- C<sub>2</sub>H<sub>6</sub> adsorbate on the clean (100) surface of copper, coverage 0.99 per nm², intact: r2SCAN+rVV10 surface deformation energy 0.00 eV, deformation energy of the adsorbate 0.01 eV, interaction energy of adsorbate and substrate frozen in their adsorbed geometries -0.32 eV, nonlocal correlation contribution to the adsorption energy (dispersion) -0.19 eV
- Si(OEt)4 adsorbed on bare GaN(10-10), coverage 0.55 per nm², intact: r2SCAN+rVV10 (remark: partly dissociated, with a bond stretched by over 18%) surface deformation energy 0.69 eV, deformation energy of the adsorbate 4.44 eV, interaction energy of adsorbate and substrate frozen in their adsorbed geometries -8.74 eV, nonlocal correlation contribution to the adsorption energy (dispersion) -0.94 eV
- SF6 adsorbed on fluorinated wurtzite ZnO(10-10), with 11.9 F per nm², coverage 0.75 per nm², intact: r2SCAN+rVV10 (remark: the surface is metastable, as it has a lower form) surface deformation energy 0.01 eV, deformation energy of the adsorbate 0.00 eV, interaction energy of adsorbate and substrate frozen in their adsorbed geometries -0.38 eV, nonlocal correlation contribution to the adsorption energy (dispersion) -0.25 eV
- MoCl<sub>5</sub> on a fluorinated rutile TiO<sub>2</sub>(110) slab with 5.2 terminal and 5.2 bridging F per square nanometre, coverage 0.87 per nm², intact: r2SCAN+rVV10 (remark: the gap nearly closes, so it's sensitive to the cell and method; the surface is metastable, as it has a lower form) surface deformation energy 0.41 eV, deformation energy of the adsorbate 0.42 eV, interaction energy of adsorbate and substrate frozen in their adsorbed geometries -1.54 eV, nonlocal correlation contribution to the adsorption energy (dispersion) -0.49 eV, change in vibrational zero-point energy (ZPE) due to adsorption 0.03 eV, highest harmonic ν̃ of the adsorbate 435 1/cm
- RuCp2 adsorbed on Ge(111), with one Cl on each top Ge atom, coverage 0.80 per nm², intact: r2SCAN+rVV10 (remark: the gap nearly closes, so it's sensitive to the cell and method) surface deformation energy 0.00 eV, deformation energy of the adsorbate 0.01 eV, interaction energy of adsorbate and substrate frozen in their adsorbed geometries -0.49 eV, nonlocal correlation contribution to the adsorption energy (dispersion) -0.34 eV
- BCl<sub>3</sub> adsorbate on α-quartz SiO<sub>2</sub>(10-10), vicinal silanol density 7.6 nm⁻², coverage 0.76 per nm², intact: r2SCAN+rVV10 surface deformation energy 0.65 eV, deformation energy of the adsorbate 1.27 eV, interaction energy of adsorbate and substrate frozen in their adsorbed geometries -2.63 eV, nonlocal correlation contribution to the adsorption energy (dispersion) -0.33 eV, change in vibrational zero-point energy (ZPE) due to adsorption 0.03 eV, highest harmonic ν̃ of the adsorbate 900 1/cm
- CF2 adsorbed on Si(111), with one OH on each top Si atom, coverage 0.87 per nm², intact: r2SCAN+rVV10 (remark: an idealized termination; at best metastable, as a reacted form is lower in r2SCAN+rVV10) surface deformation energy 0.07 eV, deformation energy of the adsorbate 0.00 eV, interaction energy of adsorbate and substrate frozen in their adsorbed geometries -0.53 eV, nonlocal correlation contribution to the adsorption energy (dispersion) -0.13 eV, change in vibrational zero-point energy (ZPE) due to adsorption 0.05 eV, highest harmonic ν̃ of the adsorbate 1232 1/cm
- AlHMe2 adsorbed on bare monoclinic ZrO2(-111), coverage 0.75 per nm², intact: r2SCAN+rVV10 surface deformation energy 0.69 eV, deformation energy of the adsorbate 0.77 eV, interaction energy of adsorbate and substrate frozen in their adsorbed geometries -4.14 eV, nonlocal correlation contribution to the adsorption energy (dispersion) -0.33 eV